Calculated properties

r2SCAN+rVV10 predicts that the reaction 1/2 O2(g) → O(surface) on O-adsorbed Al(111) (θ = 4.8 O/nm², initially adsorbate-free surface) (0.83 nm² supercell) (remark: this method missed its lab check) has an avg. reaction energy, zero to current coverage of -4.83 eV and an average reaction energy from 3.6 per nm² to this coverage of -4.93 eV.
HSE06//r2SCAN+rVV10 gives the reaction HCl(g) → HCl(surface, split or whole) on Si(111), each top Si atom capped by one H, after adsorption of 1.7 HCl nm⁻² (1.15 nm² supercell) (remark: r2SCAN+rVV10 missed its lab check on metals; a rebuilt layer, which a real surface needn't reach) an avg. reaction energy, zero to current coverage of -0.11 eV and an average reaction energy from 0.9 per nm² to this coverage of -0.16 eV.
rev-vdW-DF2//r2SCAN+rVV10 gives the reaction HBr(g) → HBr(surface, split or whole) on initially clean m-HfO$_2$(001) with 5.7 HBr/nm² adsorbed (rearranged structure) (1.05 nm² supercell) (remark: not checked against measurements; a rebuilt layer, which a real surface needn't reach) an avg. reaction energy, zero to current coverage of -1.52 eV and an average reaction energy from 2.8 per nm² to this coverage of -1.17 eV.
RPBE//r2SCAN+rVV10 gives the reaction 1/2 O2(g) → O(surface) on O-adsorbed Cu(110) (θ = 22.3 O/nm², initially adsorbate-free surface) (0.72 nm² supercell) (remark: r2SCAN+rVV10 missed its lab check; a rebuilt layer, which a real surface needn't reach; r2SCAN+rVV10's magnetism here may be an artefact) an avg. reaction energy, zero to current coverage of -0.95 eV and an average reaction energy from 16.7 per nm² to this coverage of -0.81 eV.
HSE06//r2SCAN+rVV10 predicts that the reaction Cl(g) → Cl(surface) on Cl-adsorbed β-Si$_3$N$_4$(10-10) (6.0 atoms/nm² added to the pristine surface) (1.32 nm² supercell) (remark: not checked against measurements; a rebuilt layer, which a real surface needn't reach) has an avg. reaction energy, zero to current coverage of -3.40 eV.